We ran r2SCAN on monoclinic Sr2Ru3O8 [C2/m] and found that its frequency of the lowest-lying optic mode at the zone centre is 110 cm-1.
When Nb2SiTe4 [P-1] (temperature: 300) is calculated with Boltzmann equation in the hybrid HSE06+D3 (remark: k-mesh untested), the average lattice thermal conductivity at 300 K from the Boltzmann transport equation (HSE06) is 13.06 W/m·K, the smallest eigenvalue of κ_lat (HSE06, phonon BTE, T = 300 K) is 3.41 W/m·K and the max-to-min anisotropy ratio of the phonon thermal conductivity at 300 K from HSE06 BTE calculations is 5.46.
We ran MPB, on r²SCAN with the gap of HSE06 on CuSiB6 [Cmce] and found that its minimum pitch between two waveguides at 1310 nm is 920 nm.
We ran anisotropic Eliashberg theory in r²SCAN on V4SiC2 [Cmcm] and found that its Tc (anisotropic Eliashberg, r2SCAN) is 0.4 K.
We ran r2SCAN on pyrite PtN2 and found that its modulus of rigidity (G) is 205 GPa and its E is 506 GPa.
We ran r2SCAN on orthorhombic NaBa3O2 (001) [Pmmn] and found that its surface energy per unit area is 0.14 J/m2.
We ran r2SCAN on orthorhombic Be2B2O5 [Pna2_1] and found that its mass density is 3.10 g/cm^3, its decomposition energy ΔEd (compound minus competing phases) is 15 meV per atom and its cohesive energy is 6.55 eV atom⁻¹.
When wurtzite MgTe is calculated with r2SCAN, the ε∞ (r2SCAN) is 4.96.
We ran r2SCAN on TlPbTa2O5F3 [P21/c] and found that its net magnetic moment μ is 0.00 Bohr magnetons per atom.
We ran r2SCAN on orthorhombic ErWB4 [Cmmm] and found that its mass density is 10.46 g/cm^3, its decomposition energy ΔEd (compound minus competing phases) is 8 meV per atom and its DOS at EF is 0.05 per eV per atom.
When the (11-22) surface of LaCu2BS4 [P3121] is calculated with r2SCAN, the surface energy per unit area is 0.63 J/m2.
We ran r2SCAN on triclinic Bi12WMo3Te2O36 [P1] and found that its modulus of rigidity (G) is 55 GPa and its E is 131 GPa.
We ran r²SCAN+rVV10 on triclinic Ga4Te3Se3 (110) [P1] (remark: may be polar) and found that its surface energy per unit area is 0.52 J/m2.
We ran r2SCAN on cubic RbMoO3 [Pm-3m] (remark: the magnetic order is undecided) and found that its maximum magnetic moment on an individual atom is 0.07 μ_B, its μ_0M_s is 0.02 T, its spin polarization ratio at the Fermi energy (absolute value) is 4 % and its energy of the lowest non-ferromagnetic order relative to the ferromagnetic state is 2 meV per magnetic atom.
We ran anisotropic Eliashberg theory in r²SCAN on hexagonal ScMoC2 [P6_3/mmc] and found that its Tc (anisotropic Eliashberg, r2SCAN) is 51.3 K.
We ran r2SCAN on tetragonal CaBi2O6 [P4_2/mnm] (temperature: 300, grain: 50) and found that its relative weight of four-phonon processes in the scattering of heat-conducting phonons at 300 K (r2SCAN Boltzmann transport) is 11.7 %, its thermal-conductivity-weighted median phonon mean free path at 300 K from r2SCAN BTE calculations is 53.1 nm and its ratio of polycrystalline to single-crystal lattice thermal conductivity for 50 nm grains at 300 K in r2SCAN is 51 %.
When hexagonal RhBO3 [P6_322] is calculated with r2SCAN, the κ_lat along the a axis at 300 K from the phonon Boltzmann equation in r2SCAN is 44.65 W/m·K, the lattice thermal conductivity along the b axis at 300 K (BTE, r2SCAN) is 44.65 W/m·K, the lattice thermal conductivity κL in the c direction at 300 K from the phonon BTE with the r2SCAN functional is 46.59 W/m·K, the thermal-conductivity-weighted median phonon mean free path at 300 K from r2SCAN BTE calculations is 127.4 nm, the mean κ_lat at 300 K with no phonon–isotope scattering (r2SCAN phonon BTE) is 45.58 W/m·K and the relative weight of four-phonon processes in the scattering of heat-conducting phonons at 300 K (r2SCAN Boltzmann transport) is 2.0 %.
We ran r²SCAN+rVV10 on monoclinic HgBe3F6 [Cm] (NM calculation) and found that its mean atomic volume is 17.0 Å³ per atom.
We ran r2SCAN on monoclinic Ca2Bi2TiTa2O12 [Pc] and found that its net magnetic moment μ is 0.00 Bohr magnetons per atom.
We ran r²SCAN+rVV10 on hexagonal Mg(OH)Br [P6_3mc] and found that its mass density is 3.62 g/cm^3, its decomposition energy ΔEd (compound minus competing phases) is 60 meV per atom and its cohesive energy is 3.93 eV atom⁻¹.
When cubic Li3TaTe4 [P-43m] is calculated with DD-RSH-CAM with spin-orbit coupling, the calculated electronic band gap is 3.24 eV.
We ran r2SCAN on orthorhombic ScPdZn (001) [Cmcm] and found that its E_vac − EF is 3.97 eV.
We ran r2SCAN on rhombohedral NF3 [R3m] and found that its mean atomic volume is 15.2 Å³ per atom.
We ran r²SCAN+U on perovskite YTiO3 and found that its formation energy is -3.60 eV atom⁻¹.